Calculated properties

tetragonal YCoC (space group P42/mmc, No. 131) was studied in PET-OMat, Reuss's bound at 300 K (on a structure that the potential relaxed and DFT didn't), where its MLFF Reuss bound on the bulk modulus at T = 300 K equals 138 GPa.
Within r²SCAN+rVV10, NaBiSn2Te4 (space group Cmmm) is found to have a theoretical electronic band gap of 0.0 eV.
tetragonal SrInGaO4 (space group I-4, No. 82) was studied in HSE06, where its ΔEf equals -2.0 eV atom⁻¹.
Within r²SCAN+rVV10, Li2BaSrBi2 (space group P-6m2) is found to have a magnetization M of 0.0 μB per atom.
MgHgPb (space group P4mm) was studied in r2SCAN, where its ΔEf equals -0.1 eV atom⁻¹.
Within r2SCAN, tetragonal Mg2Pd4GeSi (space group P4/mmm, No. 123) is found to have a photon-energy span of the hyperbolic band of 0.00 eV, a chroma C* of 33, a CIE 1976 lightness (L*) of 65, a CIELAB red–green component of 30, a b* (yellowness/blueness) of 12 and a lowest principal plasma energy of 6.89 eV.
tetragonal KRh2P2 (space group I4/mmm, No. 139) (wavelength: 633, thickness: 10) was studied in r²SCAN+rVV10, where its lowest principal plasma energy equals 1.16 eV, its reflectance (633 nm) equals 33 %, its plasmonic quality factor −ε1/ε2 at 633 nm equals 0.00, its CIE 1976 lightness (L*) equals 66, its CIELAB red–green component equals 1 and its b* (yellowness/blueness) equals -11.
tetragonal Pt2CuIn (space group P4/mmm, No. 123) was studied in PBEsol, where its square-wire resistivity ρ (w = 8 nm, T = 300 K) equals 16.5 μΩ-cm.
cubic MgAuGa (space group F-43m, No. 216) was studied in r2SCAN, where its magnetization M equals 0.0 μB per atom.
Within r2SCAN, Y3Pd (space group Pnma) is found to have a ΔEf of -0.5 eV atom⁻¹.
hexagonal CsGaO2 (space group P-62c, No. 190) was studied in r2SCAN, where its static dielectric constant ε0 equals 7.
Within r²SCAN+rVV10, hexagonal LiBaP (space group P63/mmc, No. 194) (remark: without LO-TO splitting) is found to have an ω_max(Γ) of 357 cm⁻¹.
cubic Y2MgO4 (space group Fd-3m, No. 227) was studied in r2SCAN, where its volume per atom equals 14 A^3/atom.
tetragonal Zr5F16 (space group P4/nnc, No. 126) was studied in HSE06, where its volume per atom equals 12 A^3/atom.
rhombohedral Ba2AsI (space group R-3m, No. 166) was studied in HSE06, where its theoretical lowest direct bandgap equals 1.81 eV.
As measured, Cs2S (Pnma) has a density of 4.19 g/cm³ (direct density measurement) and a cohesive energy of 2.74 eV per atom (heats of formation). Within r²SCAN+rVV10, trigonal dicesium sulfide (Cs2S) (space group P-3m1, No. 164) is found to have a density ρ of 3.75 g/cm^3 and an E_coh of 2.69 eV atom⁻¹.
monoclinic Li2BiInS4 (space group P2/m, No. 10) was studied in r2SCAN, where its static dielectric constant ε0 equals 52.
Within anisotropic Eliashberg theory in r²SCAN, ZrSi2-type hafnium disilicide is found to have a Tc (anisotropic Eliashberg, r2SCAN) of 0.0 K.
Within time-dependent r²SCAN, trigonal Os4B4H (space group P-3m1, No. 164) is found to have a main EELS peak energy (TDDFT) of 29.3 eV.
Within a learned potential, which relaxed it where DFT didn't, KCoClF3 (space group Pc) is found to have a volume from machine-learning force field relaxation without DFT refinement of 16.65 A^3/atom, an energy of formation from structural optimisation using only a machine-learning force field of -2.155 eV atom⁻¹ and a ML-predicted energy above hull at the ML-relaxed geometry of 110 meV/atom.
Within Boltzmann equation in PET-MAD, on a structure that the potential relaxed and DFT didn't, alpha-dirhodium trioxide (temperature: 300) is found to have a coherence fraction κC/κL at 300 K (MLIP, BTE) of 0.0 %, a τ_4ph⁻¹/τ_tot⁻¹ for heat-carrying phonons at T = 300 K (machine-learned potential, Boltzmann equation) of 2 % and a phonon mean-free-path at a normalised accumulated thermal conductivity of 0.5 at 300 K (Peierls–Boltzmann equation, ML interatomic potential) of 173.8 nm.
Within r²SCAN+U, averaged at 300 K, monoclinic double perovskite Sr2CrSbO6 (space group C2/m, No. 12) is found to have a mean hole effective mass mh* of 3.35 m0.
orthorhombic InAlSiO4 (space group Pna21, No. 33) was studied in r²SCANh, where its theoretical electronic band gap equals 3.1 eV.
Experimentally, PdSi (Pnma) has a density of 7.69 g/cm³. Within r2SCAN, MnP-type PdSi (space group Pnma) is found to have a density ρ of 7.56 g/cm^3, a formation energy with respect to competing phases of 2 meV/atom, an E_coh of 4.89 eV atom⁻¹ and a total DOS at the Fermi energy of 0.25 per eV per atom.